DFT results

Task: estimate the DFT-HSE06 result for O-site S in ferroelectric LiNbO3 (remark: a less sure level; the host's gap is unsure).
Answer: ε(2+/0) − E_v 2.80 eV and E_c − ε(2+/0) 2.43 eV

Q: What does r2SCAN+rVV10 give for a single W adatom on a single pseudomorphic layer of Al on Ru(0001) (remark: not checked against measurements; functionals disagree on its spin; the added element's arrangement is assumed)?
A: The E_d (hopping, easiest direction) is 0.271 eV.

Task: estimate the HSE06 on r2SCAN geometries result for an O atom (bonded to 2 In and 1 Ga; 3.13 Å from the defect) at an O vacancy holding two H (charge +2; as one H on metal and a hydroxyl; the missing O was bonded to 3 In; nearest metals In at 1.8 Å, In at 2.3 Å, In at 2.3 Å, In at 3.2 Å and In at 3.6 Å) in a-InGaZnO (In:Ga:Zn = 10:1:1) (remark: such values missed their lab check; a learned potential made the glass).
Answer: ¹⁷O quadrupolar coupling constant C_Q 4.91 MHz

Q: What does harmonic transition-state theory on RPBE//rev-vdW-DF2 give for the reaction CH3NCCH2* → CH3NCCH* + H* on Sc/Si-terminated ScSi(010) (axes c < a < b)?
A: The log₁₀ of the forward rate constant k_f (s⁻¹) at 200 °C is 5.4, the log₁₀ of the forward rate constant k_f (s⁻¹) at 300 °C is 6.8, the log₁₀ of the forward rate constant k_f (s⁻¹) at 400 °C is 7.8, the log₁₀(k_−1/s⁻¹), reverse step, per site with θ = 1 for each reacting adsorbate, T = 300 °C is 4.0 and the reactive sticking coefficient at 300 °C (log10) is 0.0.

Q: What does r2SCAN-D4//ωB97X-D3(BJ) give for the TiCl3(NH3)⁻ + Cl dissociation channel of electron attachment to an isolated TiCl4(NH3) molecule (remark: not checked against measurements)?
A: The thermochemical threshold E_th(0 K) is 2.43 eV.

Q: What does r2SCAN ΔSCF give for C-site B adjacent to C-site F in 4H-SiC (4H polytype, charge 0, on the C site with 4 Si at 1.89 Å, atom: B with 4 Si at 1.92 to 1.97 Å, part of the defect) (remark: such values missed their lab check, which had only other elements)?
A: The B 1s binding energy minus that of boron substituting for silicon in charge state -1 is -3.13 eV, the initial-state term of ΔE_B(B 1s) (reference: B on the Si site, defect charge -1) is -2.82 eV and the core-hole screening contribution to the B 1s binding-energy shift with respect to substitutional B_Si with charge -1 is -0.31 eV.

Q: What does r2SCAN ΔSCF give for a Ga atom (with a share of the trapped electrons; neighbours O at 1.86, 1.93 and 1.96 Å; nearest metal In at 2.70 Å; 1.8 Å from the defect) at an O vacancy (charge 0; the missing O was bonded to 3 In and 1 Ga; nearest metals Ga at 1.8 Å, In at 2.0 Å, In at 2.4 Å, In at 2.5 Å and Ga at 3.5 Å) in amorphous In-Ga-Zn oxide (In:Ga:Zn = 2:1:2) (remark: not checked against measurements; a learned potential made the glass)?
A: The ΔBE(Ga 2p) relative to the Ga mean in the defect-free film is -0.23 eV.

Q: What does RPBE//r2SCAN+rVV10 give for the removal of one surface atom as W(g) on H-adsorbed W(110) (θ = 21.2 H/nm², initially adsorbate-free surface) (surface unit cell of 0.85 nm²) (remark: not checked against measurements; an upper bound)?
A: The lowest removal energy found among the sites, with any ligands supplied by the surface is 8.15 eV.

Q: What does optB88-vdW//rev-vdW-DF2 give for MoOCl4* → MoCl4* + O* on the Mo/N-terminated β-Mo2N(001) surface (remark: the same calculation in rev-vdW-DF2 missed its lab check; it probably has a faster way to split)?
A: The E_TS − E_IS, with the adsorbed reactant as initial state is 1.40 eV and the transition-state level on the energy profile, with the gas-phase reactant as zero is -4.91 eV.

Q: What does DFT-r2SCAN give for an In atom (bonded to 5 O; 3.82 Å from the defect) at interstitial H (charge -1; as H on metal; nearest metals Zn at 1.7 Å, Zn at 1.7 Å, Zn at 2.6 Å, Zn at 2.8 Å and Zn at 3.3 Å) in amorphous form of InGaZnO4 (remark: such values missed their lab check, which had only other elements; a learned potential made the glass; usually not the lowest form at this charge; includes a lasting rearrangement of the glass)?
A: The indium-115 quadrupolar coupling C_Q is -211 MHz and the η (EFG) is 0.83.

Q: What does r2SCAN+rVV10 give for a shorted capacitor of tetragonal (P4mm) BaTiO3 (001) between Pt(001) electrodes (9 cation planes thick, ending in BaO, fcc Pt strained to fit the film, abrupt single-domain model, at the interface that the polarization points toward) (remark: not checked against measurements)?
A: The film–electrode spacing, measured from the outermost cations to the first electrode plane is 3.11 Å, the rumpling of the electrode's first atomic plane is 0.03 Å, the Bader charge summed over the near half of the electrode, per interface area is -1.88 e/nm², the ⟨q_Bader⟩ of the film's outermost O atoms is -1.22 e and the height of the film's outermost O atom relative to its last cation plane is -0.20 Å.

Q: What does RPBE-D3//r2SCAN+rVV10 give for Me2AlCl on bare MgO(100) (0.71 intact molecules per nm²) (remark: not checked against measurements; counts from the monomer, though the vapour can be largely dimers)?
A: The adsorption energy (negative if bound) is -2.20 eV.

Task: estimate the a collision-limit estimate on ωB97M(2)//PBE0-D3(BJ) result for the gas-phase reaction AlMe2(OH) → AlMe2 + OH (remark: not checked against measurements).
Answer: upper-limit estimate of log10(k_∞ / s⁻¹) at T = 200 °C -43.1, upper-limit estimate of log10(k_∞ / s⁻¹) at T = 300 °C -32.6 and upper-limit estimate of log10(k_∞ / s⁻¹) at T = 400 °C -25.2

Q: What does LAK on r2SCAN geometries give for a Zn atom (bonded to 4 O; 2.98 Å from the defect) at interstitial H (charge +1; as a hydroxyl; nearest metals Zn at 2.5 Å, Zn at 2.5 Å, Zn at 2.6 Å, Zn at 2.7 Å and Zn at 2.8 Å) in a-InZnO (In:Zn = 1:5) (remark: such values missed their lab check; a learned potential made the glass; includes a lasting rearrangement of the glass)?
A: The ⁶⁷Zn quadrupolar coupling constant C_Q is 14.2 MHz.

Task: estimate the LAK on r2SCAN geometries result for an O atom (bonded to 4 In; 3.80 Å from the defect) at interstitial H (charge +1; as a hydroxyl; nearest metals Zn at 2.4 Å, In at 2.5 Å, Zn at 2.6 Å, In at 2.6 Å and In at 2.7 Å) in a-InZnO (In:Zn = 1:1) (remark: such values missed their lab check; a learned potential made the glass).
Answer: ¹⁷O quadrupolar coupling constant C_Q 1.40 MHz

Task: estimate the B2GP-PLYP-D3(BJ)//ωB97X-D3(BJ) result for the GaFCl⁻ + H dissociation channel of electron attachment to an isolated GaHFCl molecule (remark: not checked against measurements).
Answer: thermochemical threshold E_th(0 K) 0.31 eV

Task: estimate the HSE06 on r2SCAN geometries result for an O atom (bonded to 1 In and 2 Ga; 3.15 Å from the defect) at an O vacancy holding one H (charge +1; as H on metal; the missing O was bonded to 1 In and 2 Ga; nearest metals Ga at 1.7 Å, In at 2.2 Å, Ga at 2.8 Å, In at 3.4 Å and Ga at 3.6 Å) in amorphous In-Ga oxide (In:Ga = 1:1) (remark: such values missed their lab check; a learned potential made the glass; includes a lasting rearrangement of the glass).
Answer: ¹⁷O quadrupolar coupling constant C_Q 4.28 MHz

Q: What does ωB97M-V//ωB97X-D3(BJ) give for F atom loss from the rearranged gas-phase SbH2F⁺ ion to give SbH2⁺ (remark: not checked against measurements)?
A: The ΔE_diss(0 K) is 3.61 eV.

Q: What does r2SCAN+rVV10 with HSE06 band edges give for Ga-site Ta in cubic GaSb (each chemical potential set to the energy per atom of the pure element) (remark: an unsure finite-size correction; not checked against measurements)?
A: The formation energy ΔE_f with the Fermi level at the center of the bandgap is 2.77 eV and the energetically most favorable charge state, Fermi level halfway between VBM and CBM is 0.00 e.

Task: estimate the PBEsol + Boltzmann transport result for CsCl-structured ScAl(110) with 1 F adatom/cell (lateral cell area of 128 Å²) (remark: the same calculation in r2SCAN missed its lab check on pure metals; the bare face reconstructs in this cell).
Answer: non-specularity 1 − p of electron scattering (0 if specular) 0.158, one surface's contribution to (ρ − ρ_0)d in a thick film, averaged over all current directions 6.01 μΩ cm nm, thickness-normalized surface resistivity contribution, Δρ·t per surface, thick film, [001] current direction 4.54 μΩ cm nm, thickness-normalized surface resistivity contribution, Δρ·t per surface, thick film, [1-10] current direction 7.39 μΩ cm nm, cross section for diffuse scattering per defect 14.5 Å² and defect-induced increase in the resistivity-thickness product, scaled to a defect density of 1 nm⁻² 5.51 μΩ cm nm

Task: estimate the HSE06 on r2SCAN geometries result for 3C-SiC (F-43m) with Bi on 3.7% of the C sites (1.8×10²¹ cm⁻³) (periodic array of neutral dopants, at the undoped r2SCAN lattice, no spin-orbit coupling) (remark: this method missed its lab check).
Answer: m*_opt (electrons) 0.355 mₑ and unscreened free-carrier plasma energy 2.64 eV

Task: estimate the HSE06 (relaxed in HSE06) + transition-state theory with r2SCAN prefactors result for an O vacancy in amorphous In-Ga-Zn oxide (In:Ga:Zn = 2:1:3) (162-atom sample no. 6) (remark: a learned potential made the glass; not checked against measurements).
Answer: activation energy E_a for diffusion of the defect with charge +2 between 100 and 400 °C 1.29 eV and log10 of the pre-exponential factor of the diffusion coefficient in cm²/s, q = +2, from 100 to 400 °C -1.5

Q: What does ωB97M-V//ωB97X-D3(BJ) give for dissociative ionization of gaseous SiH3Cl into SiH3 + Cl⁺ + 2 e⁻ by electron impact (remark: not checked against measurements)?
A: The thermochemical threshold E_th(0 K) is 17.69 eV.

Task: estimate the ωB97M-V//ωB97X-D3(BJ) result for gaseous SnFBr (name: bromofluorotin).
Answer: Br 4p contribution to the orbital from which the electron is removed in vertical ionisation 48 %, Sn 5s contribution to the orbital from which the electron is removed in vertical ionisation 25 %, Sn 5p contribution to the orbital from which the electron is removed in vertical ionisation 16 %, F 2p contribution to the orbital from which the electron is removed in vertical ionisation 8 % and RMS radius of the vertically ionized orbital 2.1 Å

Task: estimate the r2SCAN+rVV10 result for the 180° domain wall on (11-20) in wurtzite Zn0.750Mg0.250O (the armchair inversion boundary, one random arrangement of 240 sites).
Answer: average length of the bonds formed by Zn within a ferroelectric domain 1.970 Å, average length of the bonds formed by Mg within a ferroelectric domain 1.960 Å, average bond length of Zn at the domain wall 1.969 Å and average bond length of Mg at the domain wall 1.957 Å

Task: estimate the r2SCAN+rVV10//rev-vdW-DF2 result for loss of one I atom from adsorbed AlHI to the surface, forming AlH* and I*, on Al-terminated Al3Ta(110) (remark: this method puts whole depositions too far uphill).
Answer: surface reaction energy ΔE, each adsorbate in its own cell 0.53 eV

Task: estimate the rev-vdW-DF2 result for AlH3(N(CH3)3) adsorbed on Al/Sc-terminated Al3Sc(111) precovered with 10.3 Sc per nm² (1.16 nm² surface supercell) (remark: it may split as it lands).
Answer: smallest bond length between Al of the adsorbate and Sc of the surface 2.71 Å, smallest bond length between H of the adsorbate and Sc of the surface 1.96 Å, d(Al–N) in the adsorbate 2.12 Å, d(C–N) in the adsorbate 1.48 Å and longest aluminum-hydrogen bond length in the adsorbate 1.92 Å

Task: estimate the PBE0-D3(BJ)//ωB97X-D3(BJ) result for the gas-phase reaction Hf(CH3O)3Cp + HOSiH2OSiH2OH → Hf(OSiH2OSiH2OH)(CH3O)2Cp + CH3OH (second reactant: a molecular model of a pair of neighbouring silanols; surface modeled: silica) (remark: not checked against measurements; the new group bends back onto the metal, which a surface may not allow).
Answer: 298 K reaction enthalpy -41.9 kJ/mol

Task: estimate the DFT (LDA) result for rutile TiO2 with 1 Zn for Ti and 1 O vacancy in 12 formula units (lowest arrangement found, stress-free, space group Pm, the ideal rutile cell's axes a ≤ b) (remark: the same calculation in PBEsol on the r2SCAN+rVV10 structure missed its lab check).
Answer: electronic dielectric constant along a 6.73, high-frequency dielectric constant along b 6.73 and c-axis electronic dielectric constant 7.78

Task: estimate the scalar-relativistic LDA result for the cobalt–nickel neutral-atom pair in isolation (lowest state found, classical two-body scattering using the repulsive portion of V(R), COM collision energy) (remark: not checked against measurements).
Answer: transport cross section at 100 eV 3.10 Å², transport cross section at 300 eV 1.96 Å², transport cross section at 1000 eV 1.06 Å² and transport cross section at 3000 eV 0.564 Å²

Q: What does rev-vdW-DF2 give for SiCl + H → HCl + Si (all species adsorbed on Si-terminated IrSi(011), cell axes b < a < c) (remark: not checked against measurements)?
A: The surface reaction energy ΔE, each adsorbate in its own cell is 1.18 eV.

Q: What does PBE0-D3(BJ)/SMD//B3LYP-D4 give for the aqueous cleavage of the Si-N bond of SiH(OH)2-NHSiH3 (a cluster model of silicon nitride) by HF2⁻ (3 further explicit waters, etchant at 1 mol/L, associative path) (remark: this method missed its lab check; in ωB97M-V/SMD it lies below a neighboring minimum, so is no barrier from that side)?
A: The ΔG‡ for Si-N bond cleavage via TS3 measured from the separated reactants at 25 °C is -8.2 kJ/mol.